[DFT-r2SCAN] GeSi2 [I41/amd, #141], 1 GPa: cell parameter a = 3.882 Å, cell parameter along the c axis = 16.45 Å, density = 3.451 g cm⁻³, nearest-neighbor distance averaged over all atoms = 2.364 Å, shortest Ge nearest-neighbour distance = 2.389 Å, longest center-to-vertex distance in the Ge coordination polyhedron = 2.389 Å
[TASK] KGeP [R3m]: hole effective mass mh* harmonically averaged over directions = 0.734 m_e
[DD-RSH-CAM] ScAlCO [P63mc, #186], +1.6% [1-100] uniaxial strain, lateral dimensions fixed: calculated bandgap energy = 2.40 eV
[AM05] Ni2SnSb [P-6m2, #187], ε_biax = -1.2% in the (0001) plane: calculated bandgap energy = 0.00 eV
[PBEsol+DMFT] PtRh [R-3m, #166]: largest screened d-shell local moment in the paramagnetic phase = 0.210 μ_B, largest instantaneous d-shell magnetic moment = 1.303 μ_B, mass enhancement m*/m = 1.155
[DFT (LDA)] Zr4PtGe [I422, #97]: DOS within ~0.2 eV of EF = 0.993 states/eV per atom
[DFT-r2SCAN] Zn4S3Se [I4/mmm, #139]: mean atomic volume = 16.9 A^3/atom
[rev-vdW-DF2] Ti3Rh2Ag [P4/mmm, #123] (remark: doubtful): DOS within ~0.2 eV of EF = 1.256 states/eV per atom